When CaAl₂B₂₈ (space group P1) is calculated with r²SCAN, the volume is 8 Å³ per atom.
When Y₅S₆ (space group C2/m) is calculated with r²SCAN, the volume is 23 Å³ per atom.
We ran r²SCAN on Ti₂Nb₂VB₆ (space group Cmmm) and found that its volume is 10 Å³ per atom.
We ran r²SCAN+rVV10 on RbKAl₂Cl₈ (space group R-3) and found that its volume is 29 Å³ per atom.
When RbInHfF₆ (space group P-31c) is calculated with r²SCAN, the volume is 18 Å³ per atom.
We ran r²SCAN+rVV10 on C10H14N4S2 (space group P21/c) and found that its volume is 10 Å³ per atom.
We ran r²SCAN on Ag₃CuSb₃Se₈ (space group R-3m) and found that its volume is 24 Å³ per atom.
When Sr₃Ga₂Ge₃ (space group Cmcm) is calculated with r²SCAN, the volume is 25 Å³ per atom.
When Lu₄PdGa₁₂ (space group Im-3m) is calculated with r²SCAN, the volume is 18 Å³ per atom.
When Th2Zn17-type Y₂Fe₁₇ is calculated with r²SCAN, the volume is 14 Å³ per atom.
When C12H20Cl2N2OPt (space group P-1) is calculated with r²SCAN+rVV10, the volume is 9 Å³ per atom.
When KCuSbBr₆ (space group C2) is calculated with r²SCAN+U+rVV10, the volume is 33 Å³ per atom.
When InGaI2 (space group R-3m) is calculated with r²SCAN+rVV10, the volume is 37 Å³ per atom.
We ran r²SCAN on Sc₂NbCo₅Si₂ (space group P4/mbm) and found that its volume is 14 Å³ per atom.
We ran r²SCAN on Ni₅Pd₁₂Pt (space group C2/m) and found that its volume is 14 Å³ per atom.
We ran r²SCAN on BaAg₅Cd (space group I-4m2) and found that its volume is 22 Å³ per atom.
We ran r²SCAN+rVV10 on K₄AgPu₃S₈ (space group C2/m) and found that its volume is 26 Å³ per atom.
When Rb₂AgCuF₆ (space group Fm-3m) is calculated with r²SCAN, the volume is 15 Å³ per atom.
We ran r²SCAN on TiCrSi₄ (space group P2) and found that its volume is 13 Å³ per atom.
We ran r²SCAN on MgGaRhO₄ (space group Imma) and found that its volume is 10 Å³ per atom.
We ran r²SCAN on Eu2Ir3Ga9 (space group Cmcm) and found that its volume is 17 Å³ per atom.
We ran r²SCAN+rVV10 on BaCaLa₂Te₄ (space group P2/m) and found that its volume is 35 Å³ per atom.
When Gd(HSO₄)₃ (space group P6₃) is calculated with r²SCAN, the volume is 11 Å³ per atom.
We ran r²SCAN on Sr₂IrPd₃Sb₄ (space group P-4m2) and found that its volume is 23 Å³ per atom.